crystal; symmetry; method; net spin moment [Bohr magnetons per atom]
HgGaBiSe (mercury gallium bismuth selenide); P6_3mc, No. 186; r²SCAN+rVV10; 0.00
YC; Pccn; r²SCAN+rVV10; 0.00